{"compound": "hexagonal silver bifluoride (AgHF2)", "space_group": "P6_3/mmc", "system": "ε_biax = +2.4% in the (0001) plane", "method": "MS1", "electron effective mass [m₀]": 0.58}
{"compound": "cubic CoGeRuZr", "space_group": "P-43m", "method": "MACE-MPA-0 (machine-learned potential)", "cell volume per atom [A^3/atom]": 15}
{"compound": "orthorhombic AuSbTe2", "space_group": "Amm2", "method": "PET-MAD-S 1.6 (machine-learned potential)", "cell volume per atom [A^3/atom]": 27}
{"compound": "tetragonal CdSeSnTe", "space_group": "I-4m2", "method": "DFT-PBEsol", "density of states within about 0.2 eV of the Fermi energy [states/eV per atom]": 0.220}
{"compound": "trigonal AuBiIn2Sn", "space_group": "P3m1", "system": "ε_biax = -1.5% in the (0001) plane", "method": "DFT-PBEsol", "cell volume per atom [A^3/atom]": 26}
{"compound": "tetragonal Mn2Pt3", "space_group": "I4/mmm", "method": "WC", "remark": "not the ground state", "magnetic moment [μB/atom]": 1.7}
{"compound": "orthorhombic BiNaO6Sn2", "space_group": "Cmm2", "method": "MACE-MPA-0 (machine-learned potential)", "remark": "doubtful", "cell volume per atom [A^3/atom]": 14}
{"compound": "rhombohedral AlIn4PSb4", "space_group": "R3m", "method": "DFT-PBEsol", "single-crystal elastic constant C33 [GPa]": 90.87, "single-crystal elastic constant C44 [GPa]": 19.92, "isotropic Poisson ratio (VRH)": 0.301, "Vickers hardness (empirical model) [GPa]": 3.271, "polycrystalline P-wave velocity [km s⁻¹]": 3.798, "transverse wave speed cT in a polycrystalline solid [km s⁻¹]": 2.025}
{"compound": "tetragonal C2Ge2Si3Sn", "space_group": "P-4m2", "method": "PET-MAD-S 1.6 (machine-learned potential)", "cell volume per atom [A^3/atom]": 16}
{"compound": "tetragonal Fe2In2Ir2TiZr", "space_group": "P-4m2", "system": "lattice fixed to that of ZrTiFe2Ir2Al2", "method": "revTPSS", "density of states within about 0.2 eV of the Fermi energy [states/eV per atom]": 0.195}
{"compound": "MgZnO2", "space_group": "I-42d", "method": "LAK", "directional harmonic mean hole mass ⟨1/mh*⟩⁻¹ [m₀]": 1.238}
{"compound": "tetragonal Br2Cl2MgRb2", "space_group": "I4/mmm", "method": "DFT-PBEsol", "bulk modulus B [GPa]": 21}
{"compound": "TaNb2W4Mo", "space_group": "R-3m", "method": "GAM", "cell volume per atom [A^3/atom]": 17}
{"compound": "wolframite-type gallium tantalate", "method": "DFT (r2SCAN)", "E_f [eV/atom]": -2.7}
{"compound": "rhombohedral AuCa2ClO2", "space_group": "R-3m", "system": "ε_biax = +1% in the (0001) plane", "method": "rSCAN", "electron effective mass [m₀]": 0.59}
{"compound": "tetragonal AlCr3Pt12", "space_group": "P4/mmm", "method": "OFR2", "density of states within about 0.4 eV of the Fermi energy [states/eV per atom]": 0.959, "spin polarization P close to the Fermi level [%]": 48.07, "largest on-site spin moment [Bohr magnetons]": 2.867}